PBEsol gives the (010) surface of FeCoB2 (Pmc21) (3.9 Å film) a magnetic moment of 0.79 μB/atom.